Simulation summary

## Hf2TiPd4As4 (space group Pm, No. 6)
r2SCAN with spin–orbit coupling results
remark: The undoped crystal's own electrons and holes change the coefficient by 10 μV/K or more up to 10²⁰ per cm³ at 300 K, up to 10²¹ at 600 K and up to 10²¹ at 900 K, and the second set's often at heavier doping and lower temperature too. Those values hang on the overlap, and on giving electrons and holes the same relaxation time. r2SCAN can close a real gap. HSE06 gives these bands no gap
undoped conductivity-to-relaxation-time ratio in the third most conductive principal direction at 300 K: 4.9 ×10¹⁸ per Ω m s
undoped conductivity-to-relaxation-time ratio in the third most conductive principal direction at 600 K: 6.9 ×10¹⁸ per Ω m s
undoped conductivity-to-relaxation-time ratio in the third most conductive principal direction at 900 K: 9.3 ×10¹⁸ per Ω m s

## SbTeI (space group C2/m, No. 12)
HSE06 with spin–orbit coupling results
σ/τ (undoped, 600 K): 0.00029 ×10¹⁸ per Ω m s
σ/τ (undoped, 900 K): 0.015 ×10¹⁸ per Ω m s

## Ba2MgGa2P4 (space group C2/m, No. 12)
r2SCAN with spin–orbit coupling results
remark: The undoped crystal's own electrons and holes change the coefficient by 10 μV/K or more up to 10¹⁹ per cm³ at 600 K and up to 10²⁰ at 900 K, and the second set's often at heavier doping and lower temperature too. Those values, of which some even have their sign reversed, hang on the gap, and on giving electrons and holes the same relaxation time. r2SCAN usually makes a gap too narrow. HSE06 gives these bands a gap of 0.91 eV
electrical conductivity per relaxation time σ/τ of the undoped material in its most conductive direction at 300 K: 0.00020 ×10¹⁸ per Ω m s
electrical conductivity per relaxation time σ/τ of the undoped material in its most conductive direction at 600 K: 0.12 ×10¹⁸ per Ω m s
electrical conductivity per relaxation time σ/τ of the undoped material in its most conductive direction at 900 K: 1.3 ×10¹⁸ per Ω m s
σ_2/τ (undoped, 300 K): 0.00018 ×10¹⁸ per Ω m s
σ_2/τ (undoped, 600 K): 0.11 ×10¹⁸ per Ω m s
σ_2/τ (undoped, 900 K): 1.0 ×10¹⁸ per Ω m s

## TeSeO (space group P21/m, No. 11)
r2SCAN with spin–orbit coupling results
electrical conductivity per relaxation time σ/τ of the undoped material in its most conductive direction at 900 K: 0.0034 ×10¹⁸ per Ω m s
σ_2/τ (undoped, 900 K): 0.0011 ×10¹⁸ per Ω m s
undoped conductivity-to-relaxation-time ratio in the third most conductive principal direction at 900 K: 0.00049 ×10¹⁸ per Ω m s

## ZrSnTe4 (space group Cmc21, No. 36)
HSE06 with spin–orbit coupling results
σ_aa/τ at zero doping and T = 300 K: 0.00011 ×10¹⁸ per Ω m s
σ_aa/τ at zero doping and T = 600 K: 0.038 ×10¹⁸ per Ω m s
σ_aa/τ at zero doping and T = 900 K: 0.35 ×10¹⁸ per Ω m s
intrinsic electrical conductivity in the b direction divided by the relaxation time at 300 K: 5.7e-05 ×10¹⁸ per Ω m s
intrinsic electrical conductivity in the b direction divided by the relaxation time at 600 K: 0.019 ×10¹⁸ per Ω m s
intrinsic electrical conductivity in the b direction divided by the relaxation time at 900 K: 0.17 ×10¹⁸ per Ω m s

## Al2SbAs (space group I-42d)
r2SCAN with spin–orbit coupling results
σ/τ (undoped, 900 K): 0.0013 ×10¹⁸ per Ω m s

## Cu2ZnSnTe2Se2 (space group C2, No. 5)
r2SCAN with spin–orbit coupling results
remark: The undoped crystal's own electrons and holes change the coefficient by 10 μV/K or more up to 10¹⁹ per cm³ at 300 K, up to 10²⁰ at 600 K and up to 10²⁰ at 900 K, and the second set's often at heavier doping and lower temperature too. Those values, of which some even have their sign reversed, hang on the gap, and on giving electrons and holes the same relaxation time. r2SCAN usually makes a gap too narrow. HSE06 gives these bands a gap of 0.50 eV
electrical conductivity per relaxation time σ/τ of the undoped material in its most conductive direction at 300 K: 0.74 ×10¹⁸ per Ω m s
electrical conductivity per relaxation time σ/τ of the undoped material in its most conductive direction at 600 K: 3.0 ×10¹⁸ per Ω m s
electrical conductivity per relaxation time σ/τ of the undoped material in its most conductive direction at 900 K: 6.4 ×10¹⁸ per Ω m s
σ_2/τ (undoped, 300 K): 0.65 ×10¹⁸ per Ω m s
σ_2/τ (undoped, 600 K): 2.8 ×10¹⁸ per Ω m s
σ_2/τ (undoped, 900 K): 6.1 ×10¹⁸ per Ω m s

## LiBaAs (space group P-6m2, No. 187)
HSE06 with spin–orbit coupling results
σ/τ (undoped, 600 K): 3.6e-05 ×10¹⁸ per Ω m s
σ/τ (undoped, 900 K): 0.0035 ×10¹⁸ per Ω m s

## Ti3Pt4Sb4 (space group I-42m, No. 121)
r2SCAN with spin–orbit coupling results
remark: The undoped crystal's own electrons and holes change the coefficient by 10 μV/K or more up to 10¹⁹ per cm³ at 900 K, and the second set's often at heavier doping and lower temperature too. Those values hang on the gap, and on giving electrons and holes the same relaxation time. HSE06 gives these bands a gap of 1.37 eV
σ/τ (undoped, 600 K): 0.0017 ×10¹⁸ per Ω m s
σ/τ (undoped, 900 K): 0.053 ×10¹⁸ per Ω m s

## HgGa4As4S (space group R3m, No. 160)
r2SCAN with spin–orbit coupling results
remark: The undoped crystal's own electrons and holes change the coefficient by 10 μV/K or more up to 10¹⁸ per cm³ at 900 K, and the second set's often at heavier doping and lower temperature too. Those values hang on the gap, and on giving electrons and holes the same relaxation time. r2SCAN usually makes a gap too narrow. HSE06 gives these bands a gap of 1.01 eV
σ/τ (undoped, 300 K): 7.4e-06 ×10¹⁸ per Ω m s
σ/τ (undoped, 600 K): 0.0073 ×10¹⁸ per Ω m s
σ/τ (undoped, 900 K): 0.094 ×10¹⁸ per Ω m s

## CsCu2Sc3Te6 (space group C2/m, No. 12)
r2SCAN with spin–orbit coupling results
remark: The undoped crystal's own electrons and holes change the coefficient by 10 μV/K or more up to 10¹⁹ per cm³ at 300 K, up to 10¹⁹ at 600 K and up to 10²⁰ at 900 K, and the second set's often at heavier doping and lower temperature too. Those values hang on the gap, and on giving electrons and holes the same relaxation time. r2SCAN usually makes a gap too narrow. HSE06 gives these bands a gap of 0.47 eV
electrical conductivity per relaxation time σ/τ of the undoped material in its most conductive direction at 300 K: 0.62 ×10¹⁸ per Ω m s
electrical conductivity per relaxation time σ/τ of the undoped material in its most conductive direction at 600 K: 3.5 ×10¹⁸ per Ω m s
electrical conductivity per relaxation time σ/τ of the undoped material in its most conductive direction at 900 K: 7.7 ×10¹⁸ per Ω m s
σ_2/τ (undoped, 300 K): 0.39 ×10¹⁸ per Ω m s
σ_2/τ (undoped, 600 K): 2.1 ×10¹⁸ per Ω m s
σ_2/τ (undoped, 900 K): 4.6 ×10¹⁸ per Ω m s

## ZrCuSiAs-type LaZnAsO (space group P4/nmm, No. 129)
r2SCAN with spin–orbit coupling results
remark: The undoped crystal's own electrons and holes change the coefficient by 10 μV/K or more up to 10¹⁸ per cm³ at 900 K, and the second set's often at heavier doping and lower temperature too. Those values hang on the gap, and on giving electrons and holes the same relaxation time. r2SCAN usually makes a gap too narrow. HSE06 gives these bands a gap of 1.21 eV
σ/τ (undoped, 600 K): 0.0022 ×10¹⁸ per Ω m s
σ/τ (undoped, 900 K): 0.054 ×10¹⁸ per Ω m s

## Bi2Sn4Se7 (space group C2/m)
r2SCAN with spin–orbit coupling results
remark: The undoped crystal's own electrons and holes change the coefficient by 10 μV/K or more up to 10²⁰ per cm³ at 300 K, up to 10²⁰ at 600 K and up to 10²¹ at 900 K, and the second set's often at heavier doping and lower temperature too. Those values, of which some even have their sign reversed, hang on the overlap, and on giving electrons and holes the same relaxation time. r2SCAN can close a real gap. HSE06 gives these bands no gap
undoped conductivity-to-relaxation-time ratio in the third most conductive principal direction at 300 K: 4.5 ×10¹⁸ per Ω m s
undoped conductivity-to-relaxation-time ratio in the third most conductive principal direction at 600 K: 8.0 ×10¹⁸ per Ω m s
undoped conductivity-to-relaxation-time ratio in the third most conductive principal direction at 900 K: 11 ×10¹⁸ per Ω m s

## W3Se2S4 (space group P3m1, No. 156)
HSE06 with spin–orbit coupling results
σ_aa/τ at zero doping and T = 600 K: 0.00039 ×10¹⁸ per Ω m s
σ_aa/τ at zero doping and T = 900 K: 0.018 ×10¹⁸ per Ω m s

## LiSr2NH2 (space group Pnma, No. 62)
r2SCAN with spin–orbit coupling results
remark: The holes are so heavy that they may hop rather than move in bands, which the calculation assumes
σ/τ (undoped, 900 K): 0.00035 ×10¹⁸ per Ω m s

## CaBi2O5 (space group Cmcm)
HSE06 with spin–orbit coupling results
σ/τ (undoped, 300 K): 220 ×10¹⁸ per Ω m s
σ/τ (undoped, 600 K): 220 ×10¹⁸ per Ω m s
σ/τ (undoped, 900 K): 220 ×10¹⁸ per Ω m s

## NbV3O10 (space group P-4m2, No. 115)
r2SCAN with spin–orbit coupling results
σ_aa/τ at zero doping and T = 900 K: 0.0013 ×10¹⁸ per Ω m s
conductivity-to-relaxation-time ratio (undoped, c direction, 900 K): 0.00022 ×10¹⁸ per Ω m s

## Sm4N2S3 (space group C2/m, No. 12)
r2SCAN with spin–orbit coupling results
σ/τ (undoped, 900 K): 0.00053 ×10¹⁸ per Ω m s

## TeS (space group P1, No. 1)
r2SCAN with spin–orbit coupling results
remark: The undoped crystal's own electrons and holes change the coefficient by 10 μV/K or more up to 10¹⁸ per cm³ at 900 K, and the second set's often at heavier doping and lower temperature too. Those values hang on the gap, and on giving electrons and holes the same relaxation time. r2SCAN usually makes a gap too narrow. HSE06 gives these bands a gap of 1.33 eV
electrical conductivity per relaxation time σ/τ of the undoped material in its most conductive direction at 600 K: 0.0013 ×10¹⁸ per Ω m s
electrical conductivity per relaxation time σ/τ of the undoped material in its most conductive direction at 900 K: 0.047 ×10¹⁸ per Ω m s
σ_2/τ (undoped, 600 K): 0.00082 ×10¹⁸ per Ω m s
σ_2/τ (undoped, 900 K): 0.032 ×10¹⁸ per Ω m s
undoped conductivity-to-relaxation-time ratio in the third most conductive principal direction at 600 K: 0.00057 ×10¹⁸ per Ω m s
undoped conductivity-to-relaxation-time ratio in the third most conductive principal direction at 900 K: 0.023 ×10¹⁸ per Ω m s

## Pd2Sb (space group Cmc21, No. 36)
r2SCAN with spin–orbit coupling results
remark: The undoped crystal's own electrons and holes change the coefficient by 10 μV/K or more up to 10²¹ per cm³ at 300 K, up to 10²¹ at 600 K and up to 10²¹ at 900 K, and the second set's often at heavier doping and lower temperature too. Those values, of which some even have their sign reversed, hang on the overlap, and on giving electrons and holes the same relaxation time. HSE06 gives these bands no gap
σ_aa/τ at zero doping and T = 300 K: 220 ×10¹⁸ per Ω m s
σ_aa/τ at zero doping and T = 600 K: 230 ×10¹⁸ per Ω m s
σ_aa/τ at zero doping and T = 900 K: 230 ×10¹⁸ per Ω m s
intrinsic electrical conductivity in the b direction divided by the relaxation time at 300 K: 170 ×10¹⁸ per Ω m s
intrinsic electrical conductivity in the b direction divided by the relaxation time at 600 K: 170 ×10¹⁸ per Ω m s
intrinsic electrical conductivity in the b direction divided by the relaxation time at 900 K: 170 ×10¹⁸ per Ω m s

## BaMg2Sb2 (space group P-3m1, No. 164)
r2SCAN with spin–orbit coupling results
remark: The undoped crystal's own electrons and holes change the coefficient by 10 μV/K or more up to 10¹⁸ per cm³ at 900 K, and the second set's often at heavier doping and lower temperature too. Those values hang on the gap, and on giving electrons and holes the same relaxation time. r2SCAN usually makes a gap too narrow. HSE06 gives these bands a gap of 1.14 eV
σ_aa/τ at zero doping and T = 600 K: 0.00065 ×10¹⁸ per Ω m s
σ_aa/τ at zero doping and T = 900 K: 0.030 ×10¹⁸ per Ω m s
conductivity-to-relaxation-time ratio (undoped, c direction, 600 K): 0.00026 ×10¹⁸ per Ω m s
conductivity-to-relaxation-time ratio (undoped, c direction, 900 K): 0.012 ×10¹⁸ per Ω m s

## cubic BaSnO3 (space group Pm-3m)
r2SCAN with spin–orbit coupling results
σ/τ (undoped, 900 K): 0.00091 ×10¹⁸ per Ω m s

## Sr4Bi2O (space group P21/m, No. 11)
r2SCAN with spin–orbit coupling results
remark: The undoped crystal's own electrons and holes change the coefficient by 10 μV/K or more up to 10¹⁹ per cm³ at 600 K and up to 10²⁰ at 900 K, and the second set's often at heavier doping and lower temperature too. Those values, of which some even have their sign reversed, hang on the gap, and on giving electrons and holes the same relaxation time. r2SCAN usually makes a gap too narrow. HSE06 gives these bands a gap of 0.14 eV
undoped conductivity-to-relaxation-time ratio in the third most conductive principal direction at 300 K: 0.014 ×10¹⁸ per Ω m s
undoped conductivity-to-relaxation-time ratio in the third most conductive principal direction at 600 K: 0.24 ×10¹⁸ per Ω m s
undoped conductivity-to-relaxation-time ratio in the third most conductive principal direction at 900 K: 0.72 ×10¹⁸ per Ω m s

## Ag2HgGeTe2Se2 (space group C2, No. 5)
HSE06 with spin–orbit coupling results
undoped conductivity-to-relaxation-time ratio in the third most conductive principal direction at 300 K: 9e-05 ×10¹⁸ per Ω m s
undoped conductivity-to-relaxation-time ratio in the third most conductive principal direction at 600 K: 0.025 ×10¹⁸ per Ω m s
undoped conductivity-to-relaxation-time ratio in the third most conductive principal direction at 900 K: 0.23 ×10¹⁸ per Ω m s